Simulation summary

Task: estimate the r2SCAN result for the Sc$_2$RuZn$_3$ (01-12) surface (R-3m) (a half layer of Zn termination above Sc).
Answer: direction-averaged surface stress (tensile positive) 1.6 N/m